DFT results

Crystal, Symmetry, Case, Method, Remark, Maximum host-atom displacement [angstrom]
Fe3Co2Ni7, Amm2, "neutral C interstitial, 24-atom cell", DFT (PBEsol), -, 0.101
orthorhombic In2TiO5, No. 63, "neutral native Ti interstitial (Ti_i), 32-atom cell", hybrid DFT (HSE06), -, 1.317
SrCu2Al3, Cmcm, "neutral B interstitial, 24-atom cell", DFT (r2SCAN), -, 0.090
monoclinic WTiSn2S8, No. 12, "neutral interstitial H (H_i), 24-atom cell", DFT (r2SCAN), -, 0.299
Ge7SSe5Te, Cm, "neutral H interstitial, 42-atom cell", DFT (PBEsol), -, 0.385
triclinic TeBr4, No. 2, "neutral interstitial Li (Li_i), 30-atom cell", rVV10, -, 0.460
Sn5Ge5Si6, P3m1, "neutral Sn interstitial, 48-atom cell", DFT (r2SCAN), -, 2.953
orthorhombic CsCuS, No. 63, "neutral Cu vacancy defect (Vac_Cu), 36-atom cell", DFT (r2SCAN), -, 0.281
RbNaIrF6, P312, "neutral Li interstitial, 27-atom cell", DFT (r2SCAN), -, 0.321
V2AlC MAX phase, -, "neutral interstitial N (N_i), 32-atom cell", DFT (r2SCAN), -, 0.151
Au3Ag2, P4/m, "neutral Ag interstitial, 30-atom cell", DFT (r2SCAN), -, 1.193
Sc3RuGa2Al3, P31m, "neutral H interstitial, 27-atom cell", DFT (r2SCAN), -, 0.075
hexagonal La3Au2Ag3, No. 189, "neutral interstitial O (O_i), 24-atom cell", DFT (r2SCAN), -, 0.612
tetragonal MgPd2Ga, No. 123, "neutral interstitial H (H_i), 32-atom cell", DFT (r2SCAN), -, 0.179
rhombohedral Pt3Au, No. 166, "neutral interstitial B (B_i), 36-atom cell", DFT (r2SCAN), -, 0.113
rhombohedral RbScIn2Cl6, No. 146, "neutral native Cl interstitial (Cl_i), 30-atom cell", DFT (PBEsol), -, 2.366
trigonal Sr2Ag3In6, No. 157, "neutral interstitial H (H_i), 33-atom cell", DFT (r2SCAN), -, 0.123
tetragonal Ca3Mg4La, No. 123, "neutral native Ca interstitial (Ca_i), 32-atom cell", DFT (r2SCAN), -, 1.529
rhombohedral CsAlC2O6, No. 148, "neutral interstitial Ar (Ar_i), 40-atom cell", hybrid DFT (HSE06), -, 0.337
tetragonal MgCr5S8, No. 119, "neutral native Mg interstitial (Mg_i), 28-atom cell", DFT (PBEsol), -, 1.992
tetragonal Ba2ZrFeO6, No. 139, "neutral interstitial N (N_i), 30-atom cell", DFT (r2SCAN), -, 0.406
trigonal ZrOsAs, No. 157, "neutral interstitial C (C_i), 27-atom cell", DFT (r2SCAN), -, 0.349
rhombohedral Ag2Cu3Al2, No. 160, "neutral Ag antisite on the Al site (Ag_Al) (next to 6 Al and 6 Cu), 28-atom cell", DFT (r2SCAN), -, 0.090
SnSi2, P2/m, "neutral Sn interstitial, 24-atom cell", DFT (r2SCAN), -, 1.771
monoclinic Mo2Ge3, No. 12, "neutral native Mo interstitial (Mo_i), 30-atom cell", DFT (r2SCAN), -, 1.758
trigonal TlNiGaF6, No. 149, "neutral interstitial O (O_i), 27-atom cell", hybrid DFT (HSE06), -, 1.318
trigonal SrRhCoO6, No. 149, "neutral native O interstitial (O_i), 27-atom cell", DFT (r2SCAN), -, 0.760
triclinic Pt2Au13, No. 2, "neutral interstitial O (O_i), 30-atom cell", DFT (r2SCAN), -, 0.432
triclinic TaMo3Se4Te4, No. 1, "neutral native Te interstitial (Te_i), 24-atom cell", r²SCAN+rVV10, "doubtful: the cells may differ in a second way, such as a distortion that only some of them made, so their differences needn't come from the stated change", 1.165
trigonal MgZrPd, No. 157, "neutral interstitial B (B_i), 27-atom cell", DFT (r2SCAN), -, 0.446
monoclinic Tl3SCl, No. 12, "neutral native Tl interstitial (Tl_i), 30-atom cell", r²SCAN+rVV10, -, 1.263
orthorhombic RhPt2B, No. 59, "neutral Pt vacancy defect (Vac_Pt), 32-atom cell", DFT (r2SCAN), -, 0.177